First-principles data

Electrons as charge carriers in orthorhombic IO2F (P212121) was studied in r²SCAN + spin-orbit coupling, where its 600 K Seebeck coefficient when doped to 1e+18 carriers per cubic centimeter equals -613 uV/K, its 600 K Seebeck coefficient when doped to 1e+19 carriers per cubic centimeter equals -415 uV/K, its 600 K Seebeck coefficient when doped to 1e+20 carriers per cubic centimeter equals -220 uV/K and its 600 K Seebeck coefficient when doped to 1e+21 carriers per cubic centimeter equals -71 uV/K. Within r²SCAN, orthorhombic Pt2Mo (Immm) (remark: has imaginary modes) is found to have a wavenumber of the most imaginary phonon mode of -100 cm-1 and a max. phonon frequency of 232 cm-1.